Computed values

TiFe2 (C2/m); PBEsol (remark: not the ground state); net magnetic moment μ: 0.00 μB/atom
Sn2Zr3CGe4 (No. 44); SCAN (remark: doubtful: it includes the strain energy of another functional's geometry); formation energy per atom: 0.25 eV/atom
antiperovskite Co3ZnC; WC; net magnetic moment μ: 0.20 μB/atom
zinc blende Sn0.5Ge0.5; GFN1-xTB (tight binding); incompressibility: 65 GPa
Y5GaN6 (No. 187); r2SCAN; formation energy per atom: -1.52 eV/atom
Ti2CoCu (P4/mmm), +2% uniaxial strain along [100], other dimensions held; EAM (force field); energy relative to the unstrained structure: 3.620 meV per atom; axial stress under uniaxial loading (tensile positive): 3.923 GPa
zinc blende molybdenum mononitride; PBEsol; density of states N(E) averaged over approximately E_F ± 0.2 eV: 0.990 states/eV per atom; average Fermi velocity: 4.063 10⁵ m/s
Nb3WNi4Si4 (No. 6), -1.6% biaxial strain in the (001) plane; PBEsol; density of states N(E) averaged over approximately E_F ± 0.4 eV: 0.576 states/eV per atom; energy relative to the unstrained structure: 8.505 meV per atom; average in-plane stress (tensile positive): -6.352 GPa